r2SCAN on HSE06 geometries predicts that Ir_i in 4H-SiC (4H polytype, charge +2, spin 1/2, about Cs symmetry, nucleus: Si with 4 C at 1.85 to 1.94 Å, 2.68 Å from the atom with the most spin) (remark: this charge is never the stable one; sensitive to the k-mesh; the isotropic part lacks core polarization) has an A_iso(²⁹Si) of -26.4 MHz and an anisotropic ²⁹Si hyperfine constant b (A∥ = a + 2b) of -1.38 MHz.